Simulation summary

Task: estimate the CCSD(T) with measured sublimation enthalpies result for the reaction Mo(N(CH3)2)4(g) + 2 chd(g) → Mo(s) + 2 cyclo[CH2CH2CH2CH2CHCH](g) + 4 CH3NCH2(g) (chd: 1,3-cyclohexadiene).
Answer: ΔH(298 K) of reaction -0.40 eV

Q: What does r2SCAN on HSE06 geometries give for a C(Al)-H(i) pair in corundum (Al2O3) (charge -1, spin 1/2, about C1 symmetry, nucleus: O with 1 C at 1.40 Å and 3 Al at 1.83 to 2.20 Å, 1.4 Å from the atom with the most spin) (remark: this charge is never the stable one; in a test radical the isotropic part was over 25% off the all-electron value)?
A: The ¹⁷O Fermi contact term is -30.8 MHz and the oxygen-17 anisotropic hyperfine constant b, defined by A∥ = a + 2b is -15.3 MHz.

Task: estimate the r2SCAN+rVV10 with HSE06 band edges result for interstitial Cu in GeAsSe (space group Pnna) (remark: not converged with the cell's size; a lower state may be missing; less sure for a partly filled d or f shell).
Answer: (+1/-1) thermodynamic transition level above the valence band edge 1.90 eV and (+1/-1) thermodynamic transition level below the conduction band edge 0.37 eV

Task: estimate the optB88-vdW//rev-vdW-DF2 result for the reaction CH3CH2C* → CH3CHC* + H* on Al/Sc-terminated Al3Sc(111) (remark: the same calculation in rev-vdW-DF2 missed its lab check).
Answer: intrinsic activation energy of the surface step, from the adsorbed reactant 0.52 eV

Q: What does r2SCAN+rVV10 give for pseudomorphic platinum on iridium (110)?
A: The film strain from lattice mismatch, own FCC (110) reference (+ = tensile, − = compressive) is -2.3 %.

Q: What does hybrid DFT (HSE06) give for Si on Zn's site next to a vacancy of Zn in wurtzite ZnO (space group P63mc) (charge +1, spin 1/2, about C1 symmetry, nucleus: O with 3 Zn at 2.00 to 2.01 Å, with the most spin)?
A: The ¹⁷O Fermi contact term is -55.4 MHz, the oxygen-17 anisotropic hyperfine constant b, defined by A∥ = a + 2b is -127 MHz, the oxygen-17 quadrupole coupling constant (QCC) is -13.4 MHz, the ηQ is 0.00, the N↑ − N↓ in the atom's Voronoi cell is 0.868 electrons and the s-orbital spin population in the atom's PAW sphere is 0.013 electrons.

Task: estimate the r2SCAN ΔSCF on HSE06 geometries result for the mean line of the regular Si atoms inside the Si0.5Ge0.5 in a stack of SiO2 on relaxed Si0.5Ge0.5(001) (remark: one small model of the interface; the alloy is an ordered stand-in).
Answer: Si 2p core-level binding energy with respect to the valence band maximum of Si0.5Ge0.5, calibrated against one experimental line 99.72 eV

Task: estimate the r2SCAN+rVV10 result for Co_3 on clean Ta-terminated θ-TaN(0001) (minimum-energy configuration found, non-reacted with the surface) (remark: this method missed its lab check; the program warned about an electronic state; the slab's magnetism may be an artefact; its magnetic state differs between methods).
Answer: per-atom dissociation energy of the supported cluster into isolated adatoms -0.03 eV, single-atom removal energy, referenced to an isolated adatom on the surface 0.01 eV and binding energy per atom relative to free atoms (positive = bound) 4.76 eV

Task: estimate the rev-vdW-DF2 result for the reaction Rh(EtCp)(CO)2(g) + 5/4 O2(g) → Rh(s) + cyclo[C(CHCH3)CHCHCHCH](g) + 2 CO2(g) + 1/2 H2O(g) (remark: this method missed its lab check, putting depositions too far uphill).
Answer: electronic energy of reaction -5.06 eV, ΔrG at 200 °C, pi = 1 bar for every gas -5.81 eV, ΔrG at 300 °C, pi = 1 bar for every gas -5.96 eV and ΔrG at 400 °C, pi = 1 bar for every gas -6.11 eV

Q: What does DFT-PBEsol give for a single Ru adatom on one layer of pseudomorphic Ni on Cu(111) (remark: the added element's arrangement is assumed)?
A: The nearest-neighbor Ni distance at the lowest-energy site is 2.27 Å, the elevation above the unadsorbed surface's outermost atom at the energetically lowest site is 1.62 Å, the Bader charge in the ground-state adsorption site is 0.07 e, the absolute value of the Hirshfeld-projected spin moment on the adatom, most stable site is 2.24 μ_B and the E_hcp − E_fcc is -0.082 eV.

Task: estimate the LAK + Boltzmann transport with a constant mean free path result for La4B4Cl5 (space group C2/m) (r2SCAN structure, axes b < c < a) (remark: the same calculation in r2SCAN missed its lab check; may not be converged; so anisotropic that a polycrystal's value can lie far from the mean; numerically unsure, as it hardly conducts in one direction).
Answer: direction-averaged ordinary low-field Hall coefficient RH at 295 K (negative for electrons) 174 ×10⁻¹⁰ m³/C

Q: What does transition-state theory on ωB97M-V//r2SCAN+rVV10 give for the reaction [C7H17NO2Si]H* + Ru(EtCp)2 → [C7H17NO2Si]Ru(EtCp)* + EtCpH (Ru(EtCp)2 = bis(ethylcyclopentadienyl)ruthenium) at a full inhibitor layer of (3-aminopropyl)triethoxysilane (bound by APTES + H* → SiC7H18NO2* + C2H6O; 1.4 per nm²) on non-crystalline SiO2 with 4.1 surface OH groups per square nanometer (1.45 nm² slab cell, gas phase at 10 Pa) (remark: not checked against measurements; an unconfirmed saddle; one patch of a glass that a learned potential made; the slab has a lower form; with estimated vibrations)?
A: The log10 of the first-order rate constant for reaction of the adsorbed species, in s⁻¹, at 250 °C is -19.1.